Calculated properties

* COOH on the (10-15) face of ruthenium precovered by 1,3-cyclohexadiene at 1.2 per nm², 1.69 nm² cell, chd: 1,3-cyclohexadiene: rev-vdW-DF2 (remark: this method missed its lab check on clean surfaces; the clean surface's cell may differ in width) coverage-induced change in adsorption energy from the clean surface (positive if weaker) 0.06 eV
* pristine (10-10) face of GaN, ordered monolayer of the amine C18H39N (R-NH2 → RNH2*, R = octadecyl), molecular coverage 2.43 nm⁻², 2 per periodic cell: rev-vdW-DF2 (remark: this kind of calculation missed its lab check; protons moved, so the layer isn't quite the equation's product) z_max(molecules) − z_max(uncoated surface), excluding H atoms 11.6 Å
* monoclinic zirconia (space group P21/c, No. 14), lanthanum-vacancy pair (La_Zr–V_O), charge +2, spin 1/2, on the O site with 3 Zr at a mean 2.09 Å, about C1 symmetry, nucleus: La with 7 O at 2.24 to 3.00 Å, part of the defect, 3.29 Å from the atom with the most spin: HSE06 (remark: the isotropic part lacks core polarization) lanthanum-139 principal hyperfine constant closest to zero -5.56 MHz, principal ¹³⁹La hyperfine coupling of second-largest magnitude -6.94 MHz, principal ¹³⁹La hyperfine coupling of largest magnitude -7.99 MHz
* ordered Hf0.5Zr0.5O2 (space group Pc, No. 7), rhodium-for-hafnium substitution (Rh_Hf), total magnetic moment 1 μB for q = 0 and 0 μB for q = -1: DD-r2SCAN (remark: the host also self-traps holes; such values missed their lab check) luminescence band width at 0 K for capture of a hole by the defect with charge -1 0.51 eV
* amorphous SiO2 with surface trimethylsilyloxy (2.1 nm⁻²) and OH (2.1 nm⁻²) species, band of the antisymmetric Si-O stretch of OH bonded to Si (one mode per cell), slab model with a cell area of 1.5 nm²: rev-vdW-DF2 (remark: one small patch, and a learned potential made the glass) average length of the stretching bonds 1.613 Å
* zinc telluride, antimony-for-tellurium substitution (Sb_Te), net charge -1 per defect, number density 1 x 10^20/cm^3, scattering by free charge carriers excluded: r2SCAN + T-matrix and Boltzmann transport (remark: this method missed its lab check on dopants that give free carriers; the change in the bonds probably reaches beyond the atoms calculated) lattice thermal conductivity at 300 K with defect scattering from the mass difference only 18.1 W/m·K
* adsorbate-free cubic-phase TaN(100) with structural distortion, surface Ta atom (bonded to H and 5 N; 0.7 Å below the adsorbate-free surface's top heavy atom) beside intact adsorbed SiHMe3, surface concentration Γ = 0.65 nm⁻²: r2SCAN ΔSCF on r2SCAN+rVV10 geometries (remark: its lab check passed, but had no case like this; the thin slab distorts; the surface is metastable, as it has a lower form; the slab is probably too thin, so it may be 0.4 eV off; at best metastable, as a reacted form is lower) Ta 4f7/2 binding energy shift relative to the substrate peak -0.10 eV, Ta 4f7/2 initial-state shift vs. the substrate line -0.21 eV, final-state contribution to the Ta 4f7/2 core-level shift relative to the substrate peak 0.11 eV
* a-Al3O3N, reaction Al-N + HCl → Al-Cl + H-N of one molecule with one Al-N bond, at one 1.87 Å bond picked for a low transition state, with the attacked Al bonded to 2 O and 2 N, and the leaving N to 4 Al at angles of 82°, 110° and 156° to the bond, in the product: r2SCAN+rVV10 (remark: a learned potential made the glass; other bonds change too; the molecule falls apart with no barrier) net charge on the attacked Al by Bader partitioning 2.44 e, leaving N Bader charge -2.09 e, QTAIM charge of the molecule's Cl atom -0.84 e, Bader effective charge of the H atom that undergoes transfer 0.46 e
* bare, unpassivated (111) Cu2O, Cl atom (in Cl4Si2; bonded to Si; one of 3 alike) of reacted Si2Cl6 (split into Cl4Si2 (on Cu and O) and 2 × Cl (on Cu)), surface concentration Γ = 0.81 nm⁻²: PBEsol ΔSCF on r2SCAN+rVV10 geometries (remark: not checked against measurements; another termination may be more stable; the surface is metastable, as it has a lower form; other products may be lower) Cl 2p3/2 binding energy shift relative to Cl bonded to Si in gas-phase Si2Cl6 -1.59 eV
* clean W(110) surface, band of the bend of CH bonded to two C and three W (mixed with the bend of CH bonded to two C and W; the highest in wavenumber of 3 such; one mode per cell) at the reacting site after the step RuCp2 → Ru(C5H5)* + C5H5*, slab model with a cell area of 1.1 nm²: r2SCAN+rVV10 (remark: the product may have lower forms) contribution of the assigned motion to the band 50 %
* AlH3(N(CH3)3) adsorbed on Al/Ir-terminated IrAl(110) precovered with 3.9 Al per nm², periodic surface cell of 1.02 square nanometres: RPBE//rev-vdW-DF2 (remark: the same calculation in rev-vdW-DF2 missed its lab check on clean surfaces; the surface itself rearranges) ΔE_ads (negative for stable adsorption) -1.17 eV
* NiCl2 surface with (10-14) orientation, ligand transfer Cl* + HBr → Br* + HCl, which hands Br to a top Ni atom (originally bonded to 5 Cl), in-plane supercell area: 1.44 nm2: RPBE//r2SCAN+rVV10 (remark: r2SCAN+rVV10 missed its lab check on barriers; the saddle may be that of another motion) activation barrier relative to the adsorbed state 1.22 eV, saddle-point energy relative to the separated reactants 1.27 eV, reverse barrier from the adsorbed products 0.17 eV
* 2H-molybdenum diselenide, iodine-for-selenium substitution (I_Se): r2SCAN+rVV10 (remark: the spin is unsure) unpaired electron count at charge +1 0.0, unpaired electron count at charge 0 1, unpaired electron count at charge -1 2, on-site magnetic moment of I in the 0 charge state, integrated over the PAW sphere 0.04 μB, on-site magnetic moment of I in the -1 charge state, integrated over the PAW sphere 0.07 μB
* Al(CH3CH(CH2)CH3)Cl2 adsorbed on Al/Cu-terminated η2-CuAl(001) (axes b < c < a): r2SCAN+rVV10//rev-vdW-DF2 (remark: the same calculation in rev-vdW-DF2 missed its lab check) ΔE_ads (negative for stable adsorption) -2.40 eV, formation energy taking Al(s), CH4(g), HCl(g) and H2(g) as the reference states -1.76 eV
* reaction Ir(cod)(Cp)* → Ir(Cp)* + cod* on Ir(211), cod: 1,5-cyclooctadiene: r2SCAN+rVV10//rev-vdW-DF2 (remark: the same calculation in rev-vdW-DF2 missed its lab check; the barrier may be far too high, as the path may not begin at the reactant's lowest pose; only an estimate, as no saddle converged) ETS − E(gas-phase reactant) 0.42 eV
* α-AlF3(01-12) at the hexacoordinated surface site, ligand transfer F* + Zn(C2H5)2 → C2H5* + ZnF(C2H5), which hands C2H5 to a top Al atom (originally bonded to 6 F), in-plane supercell area: 1.92 nm2: r2SCAN+rVV10 (remark: not checked against measurements) adsorption energy E_ads prior to reaction, with negative values for exothermic adsorption -1.32 eV, ΔE (separated reactants → separated products) 0.88 eV
* otherwise clean 2×1-reconstructed Si(001) under an in-plane strain of +3.0%, reaction SiH2Cl* → SiHCl* + H* (decomposition of an adsorbed fragment; the group's H moves to a surface Si atom that is three or more bonds from its site, and its Si atom bonds to a surface Si atom that is two bonds from its site) at the two atoms of one dimer (Si-SiH2Cl and Si-Cl), 2.51 nm² simulation cell: rev-vdW-DF2//r2SCAN+rVV10 (remark: not checked against measurements; a bare dimer is flat rather than buckled in some state; on this stretched face a flat dimer may be lower; the reference surface relaxed to a lower form) net energy change on reaction, ΔE -0.69 eV, ΔEr (product at best site found) -0.56 eV
* reconstructed hydroxylated tetragonal SrTiO3(001), SrO-terminated, with OH bridging two Sr and lattice OH, after adsorbing 3.3 HF per nm², in-plane supercell area: 1.21 nm2: r2SCAN+rVV10 (remark: from a provisional projection) initial-state average ICOHP of the back bonds to Sr left unbroken, for surface O that gains 1 added H neighbors -1.12 eV, ⟨ICOHP⟩ of intact O–Sr backbonds, after modification, surface O with 1 added H -0.73 eV
* bare Si0.5Ge0.5(100), with buckled dimers (p(2×2)), S atom (bonded to 2 H, and to Si of the surface) of intact adsorbed H2S, coverage 0.82 per nm²: PBEsol ΔSCF on r2SCAN+rVV10 geometries (remark: its lab check passed, but had no case like this; one random arrangement of the alloy; at best metastable, as a reacted form is lower) S 2p3/2 core ionization energy (relative to the vacuum level of the surface with no adsorbate, calibrated using one experimental peak) 169.14 eV
* bare C54-TiSi2(001), N atom (bonded to 2 C and Hf) of intact adsorbed HfCp(NMe2)3, coverage 0.64 per nm²: PBEsol ΔSCF on r2SCAN+rVV10 geometries (remark: not checked against measurements; the thin slab distorts; the surface is metastable, as it has a lower form; partly dissociated, with a bond stretched by over 18%; at best metastable, as a reacted form is lower; the hole is probably overscreened in this small cell; a charge-transfer final state, so the main line may lie higher) core-level N 1s binding-energy shift (relative to N bonded to 2 C and Hf in gaseous HfCp(NMe2)3, a mean over 3 such atoms, after adding the adsorbate-free surface's work function) -0.97 eV
* the reaction SiH3N(CH3)2* → N(CH3)2* + SiH3* on Si-terminated tetragonal WSi2(112) precovered with 9.6 CO per nm², 1.24 nm² cell: r2SCAN+rVV10//rev-vdW-DF2 (remark: the same calculation in rev-vdW-DF2 missed its lab check on clean surfaces' barriers; the layer has a lower arrangement that the search missed; the surface itself rearranges; counts from the reactant's rearranged layer; the top may be too high, as its layer is in a higher form than the reactant's; the search may have missed a lower arrangement of the layer; may include a further rebuilding of the surface; the layer is metastable) ETS − E(gas-phase reactant) 0.83 eV
* hydroxylated α-Al2O3(0001) surface with 15.3 bridging OH groups per nm², Cl atom (in CH3AlClO3; bonded to Al; accepting an H bond from O) of the adsorbed product of the step O-AlMeCl* + O3 → O-AlCl(OOOMe)* (earlier: AlMe2Cl monomer binds at O-H and loses Me as CH4), surface concentration Γ = 0.73 nm⁻²: PBEsol ΔSCF on r2SCAN+rVV10 geometries (remark: not checked against measurements; the product may have lower forms) core-level Cl 2p3/2 binding-energy shift relative to Cl bonded to Al in gaseous AlMe2Cl -2.86 eV
* monoclinic HfO2(001) after amination, with bridge-bonded NH2 at 3.8 nm⁻² and bridge-bonded OH at 3.8 nm⁻², surface Hf atom (bonded to 5 O, and to F of the adsorbate; 1.4 Å below the adsorbate-free surface's top heavy atom) beside reacted WF6 (split into F5H2NW (with NH2 from the slab, on Hf and O) and F (on Hf)), surface concentration Γ = 0.95 nm⁻²: r2SCAN ΔSCF on r2SCAN+rVV10 geometries (remark: its lab check passed, but had no case like this; the surface is metastable, as it has a lower form; its calibration, in a metal, may not carry over; other products may be lower; less sure for a transition metal in a compound) Hf 4f7/2 core ionization energy (relative to the vacuum level of the surface with no adsorbate, calibrated using one experimental peak) 20.81 eV
* amorphous In-Ga-Zn-O (In:Ga:Zn = 2:3:1), Ga atom (neighbours O at 1.86, 1.89, 1.93 and 2.17 Å; H at 1.65 Å; nearest metal Ga at 3.16 Å; 1.65 Å from the defect) at an O vacancy holding one H (charge 0; as H on metal; the missing O was bonded to 2 In and 2 Ga; nearest metals Ga at 2.0 Å, Ga at 2.0 Å, In at 2.5 Å, In at 2.5 Å and In at 3.5 Å): r2SCAN (remark: a learned potential made the glass; this form is never the stable one in HSE06) s-like net spin within the atom's PAW radius 0.016 electrons, p-projected spin density integrated over the atomic PAW sphere 0.020 electrons, d-orbital spin population in the atom's PAW sphere 0.003 electrons
* Si–Ge bond cleavage in Si(GeH3)(OH)2-GeH3 (a cluster model of SiGe) by HF in aqueous solution, associative attack at 1 molar etchant, with 4 more water molecules included explicitly: LC-ωPBE-D3(BJ)/SMD//B3LYP-D4 (remark: this method missed its lab check) Gibbs free energy of the reactant complex relative to the separated reactants at 25 °C 23.4 kJ mol⁻¹, G(TS1) − ΣG(isolated reactants) at 25 °C (Si–F bond formation and 3 H transfers) 56.3 kJ mol⁻¹, ΔG of the first intermediate (adduct) vs. separated reactants at 25 °C 48.5 kJ mol⁻¹, ΔG of TS2 vs. separated reactants (Si–Ge cleavage, 25 °C) 69.1 kJ mol⁻¹, Gibbs free energy of the second intermediate (bond cleaved, new group on the central atom) relative to the separated reactants at 25 °C 59.3 kJ mol⁻¹, G_rel of the product complex (25 °C, reference: infinitely separated reactants) -81.1 kJ mol⁻¹
* wurtzite Al0.67Sc0.33N(0001) capacitor with Ru(0001) electrodes under short-circuit boundary conditions, 8 cation planes thick, ordered alloy with zigzag chains of the rarer cation, hcp Ru strained to fit the film, abrupt single-domain model, polarized from bottom to top, with one N moved from the film's outermost layer into the electrode at the bottom interface, one per 83 Å², neutral cell: r2SCAN+rVV10 (remark: not checked against measurements) relaxed d_min(vac–Sc) 2.04 Å, relaxed d_min(vac–Ru) 1.59 Å, relaxed d_min(vac–N) 2.82 Å, relaxed d_min(vac–Al) 1.79 Å, relaxed nearest-neighbour distance from the displaced N to Ru 1.95 Å
* amorphous In-Ga-Zn-O (In:Ga:Zn = 1:4:1), Zn atom (bonded to 4 O; 3.53 Å from the defect) at interstitial H (charge -1; as H on metal; nearest metals Ga at 1.7 Å, Zn at 1.8 Å, Ga at 2.8 Å, Ga at 3.0 Å and Ga at 3.1 Å): LAK on r2SCAN geometries (remark: such values missed their lab check; a learned potential made the glass; usually not the lowest form at this charge) ⁶⁷Zn C_Q -25.1 MHz
* amorphous Ga2O3, O atom (bonded to 2 Ga; to 3 Ga without the defect; 1.91 Å from the defect) at interstitial H (charge +1; as a hydroxyl; nearest metals Ga at 2.4 Å, Ga at 2.5 Å, Ga at 2.5 Å, Ga at 2.6 Å and Ga at 3.0 Å): r2SCAN (remark: not checked against measurements; a learned potential made the glass; without the cell's charged background, about 0.2 eV higher per unit of positive charge; with the core hole its sign may differ) O 1s binding energy shift in the initial-state approximation, relative to the O mean in the pristine film -0.06 eV, change in the atom's initial-state O 1s binding energy on introducing the defect -0.07 eV
* cleavage of fluorine from surface-bound AlF3, with AlF2 and F both staying adsorbed, on Ni2Al3(10-11) terminated by aluminum: RPBE//rev-vdW-DF2 (remark: this method puts whole depositions too far uphill) ΔrE for separately adsorbed species 0.29 eV
* near-interface As dangling bond back-bonded to one Al, one Ga and one In in Al2O3/As-terminated In0.5Ga0.5As(001), 1.1 Å into the In0.5Ga0.5As from interface 1, the upper As-terminated (001) face of In0.5Ga0.5As against Al2O3, total charge 0, reaction: As-H + H′2 → As-H′ + HH′: r2SCAN+rVV10 (remark: one path at one site in one model; an end point may not be fully relaxed; not checked against measurements) energy of the reaction's starting structure, taking the isolated uncharged passivated site plus H2 in vacuum as zero 0.43 eV
* boron carbide (space group Cm, No. 8), interstitial palladium (Pd_i), at the chemical-potential limit giving the lowest formation energy, Δμ(Pd) = -0.34 eV (elemental reference): r2SCAN with HSE06 band edges (remark: a lower state may be missing; an unsure finite-size correction; not checked against measurements) E_f(q = +2, EF = E_VBM) 4.89 eV, E_f(q = -4, EF = E_VBM) 20.93 eV
* amorphous In-Zn oxide (In:Zn = 2:1), O atom (neighbours In at 2.04 Å (which has 4 O), In at 2.10 Å (5 O), In at 2.34 Å (5 O), In at 2.47 Å (6 O); 2.39 Å from the defect) at an O vacancy (charge +2; the missing O was bonded to 3 In and 1 Zn; nearest metals In at 2.3 Å, In at 2.3 Å, In at 2.6 Å, Zn at 2.7 Å and In at 3.3 Å): r2SCAN with a full core hole (remark: such values missed their lab check; a learned potential made the glass; includes a lasting rearrangement of the glass) E_onset(with defect) − E_onset(without defect) for the same atom's O K-edge absorption -0.14 eV, O K-edge XANES centroid shift (same atom, with defect minus without) -0.25 eV